Calculated properties

DFT (PBEsol) gives Cd5Zn5S2Te8 (space group P1) a lattice parameter along the a axis of 4.340 angstrom, a b-axis lattice constant of 7.526 angstrom and a lattice constant c of 17.94 angstrom.

PW91 predicts that the (11-20) surface plane of SrPtAs (space group P63/mmc) (film thickness 8.6 Å) has a work function of 3.69 eV.

DFT (PBE) predicts that Sc4Zr2TiO12 (space group R-3) has a theoretical energy gap of 3.07 eV.

PET-OMat-S (machine-learned potential) predicts that an isolated sheet of HfTe3 (space group P21/m) (1-layer) (remark: doubtful: it includes the strain energy of another functional's geometry) has an enthalpy of formation of -0.63 eV/atom.